AuCu3 [I4/mmm]
functional: r²SCAN
a-axis length: 3.738 Å
c lattice constant: 7.465 Å
D_calc: 12.34 g/cm3
nearest-neighbor distance averaged over all atoms: 2.641 Å
min. internuclear distance: 2.641 Å

MgSc5Ni4 [P4/mmm], (110) facet, 6.7 Å thick film
functional: PBEsol
specific surface energy: 1.38 J m-2

Au3Cu2Zn3 [P-62m]
functional: PBEsol
B0: 132 GPa

TaCu5, slab model of the (101) surface, ~10 Å slab cut parallel to {301} of the tetragonal parent structure, with Rh occupying the outermost Cu sites
functional: HSE06
theoretical band gap Eg: 0.00 eV